Cd2SnGeBi4 (Ama2) by MACE-MPA-0 (machine-learned potential) => volume 38 A^3/atom
monoclinic Zn2Co2Ce3 (No. 12) by PET-OMat-S (machine-learned potential) => GH 17.48 GPa, polycrystalline Young's modulus (Hill) 47.51 GPa, ν_VRH 0.359, longitudinal acoustic velocity (polycrystalline average) 3.228 km/s, polycrystalline shear wave velocity 1.514 km/s, θD^el 184.5 K
PtSi2O4 (P21/c), -2% uniaxial strain along [100] by rev-vdW-DF2 (remark: doubtful) => directionally averaged hole effective mass (harmonic mean) 0.682 mₑ
orthorhombic CuAuLu2 (No. 26) by HSE06 hybrid DFT => volume 22 A^3/atom
orthorhombic Sn2CuBa (No. 63) by HSE06 hybrid DFT => volume 28 A^3/atom
RbMgAuTe2 (Cmme) by vdW-DF3-opt2 => electron band mass 0.32 mₑ
rhombohedral Ni3CaSiGe3O12 (No. 148) by PBE0 => computed bandgap 4.8 eV
tetragonal ZnBa2F6 (No. 139), -3% biaxial strain in the (110) plane by r2SCAN meta-GGA => volume 15 A^3/atom
cubic PtCo7 (No. 225), +3% biaxial strain in the (001) plane, other dimensions held by DFT-LDA => computed bandgap 0.0 eV
δ-Ga2O3 by HSE06 hybrid DFT => computed smallest valence-to-conduction band gap at the same k-point 4.381 eV [measured: Ga2O3 (β, C2/m): smallest direct gap 4.9 eV (ARPES)]
La2Ag3Al (Fmmm), +6.75% shear strain between [001] and [010] by MS-PBEl => density of states within about 0.4 eV of the Fermi energy 0.760 states/eV per atom
Rb2TeCl4Br2 (I4/mmm) by r2SCAN meta-GGA => directionally averaged hole effective mass (harmonic mean) 1.315 mₑ
tetragonal Ga4Rh2Mn (No. 123) by SevenNet-l3i5 (machine-learned potential) => heat of formation -0.5 eV per atom
trigonal Ga4NP2As (No. 156), P3m1 order with 20% unlike pairs by GGA-PBEsol => density of states within about 0.4 eV of the Fermi energy 0.061 states/eV per atom
monoclinic Ni4Pt2Pd (No. 12) by GGA-PBEsol => density of states within about 0.2 eV of the Fermi energy 1.560 states/eV per atom, spin polarization ratio near the Fermi energy -58.67 %, largest local spin magnetic moment μ_spin 0.745 μ_B
orthorhombic TaAs (No. 62) by GGA-PBEsol => reflectivity at 589 nm 44.35 %, n at 589 nm 3.514, n at 193 nm 2.306, extinction coefficient k at 193 nm 2.542
cubic Cu4P6N12O (No. 217) by r2SCAN meta-GGA => unit-cell parameter a 7.982 Å, ρ_calc 4.077 g/cm³, average nearest-neighbour interatomic distance 1.707 Å
tetradymite-type Sb2SeTe2 (No. 166), +5.4% shear strain between [1-100] and [0001] by PET-MAD-S 1.6+D3(BJ) (machine-learned potential) => strain energy per atom 3.951 meV/atom, shear stress 0.611 GPa
cubic BiSnIn (No. 215), on the lattice of AuSnBi by r2SCAN meta-GGA (remark: doubtful) => density of states within about 0.4 eV of the Fermi energy 0.486 states/eV per atom
tetragonal AgLaMgSi2 (No. 119) by optB88-vdW => computed bandgap 0.0 eV
hexagonal AuAgCs6O2 (No. 187) by GGA-PBEsol => bulk elastic modulus 9 GPa
trigonal Ti2SiCrC4 (No. 156) by r2SCAN meta-GGA => magnetic moment per atom 0.2 μB per atom
orthorhombic Ir3Co3Cr2 (No. 69) by optPBE-vdW (remark: doubtful) => computed bandgap 0.0 eV
monoclinic MoZrHf2Se8 (No. 12) by rev-vdW-DF2 => density of states within about 0.4 eV of the Fermi energy 0.470 states/eV per atom, spin polarization ratio near the Fermi energy 8.01 %, largest local spin magnetic moment μ_spin 0.389 μ_B
rhombohedral TaNi2YO6 (No. 146) by TASK => magnetic moment per atom 0.0 μB per atom
trigonal Co2Fe7 (No. 164), +1.5% biaxial strain in the (0001) plane, other dimensions held by GGA-PBEsol => average nearest-neighbour interatomic distance 2.414 Å, shortest Co–neighbor distance in the first coordination shell 2.409 Å, maximum first-shell Co–neighbour separation r_max 2.459 Å
Sn3O4 (P21/c) by HSE06 hybrid DFT => computed smallest valence-to-conduction band gap at the same k-point 3.050 eV
cubic Fe3MgO4 (No. 221), spins parallel by r2SCAN meta-GGA => density of states within about 0.2 eV of the Fermi energy 0.666 states/eV per atom, spin polarization ratio near the Fermi energy -99.99 %, largest local spin magnetic moment μ_spin 3.592 μ_B
tetragonal Au2CsP (No. 141) by r2SCAN meta-GGA => computed smallest valence-to-conduction band gap at the same k-point 1.659 eV
triclinic ordered Rb0.5K0.5HSO3 (No. 1), -1.5% uniaxial strain along [001] by GGA-PBEsol => electron band mass 1.35 mₑ
rhombohedral RuLiO3 (No. 148) by r2SCAN meta-GGA => heat of formation -1.4 eV per atom
triclinic C5H13N3O3 (No. 2), +2% biaxial strain in the (001) plane, other dimensions held by r2SCAN+D3(BJ) (remark: doubtful: a control may not isolate what it is meant to, or may not be quite as described) => electron band mass 7.36 mₑ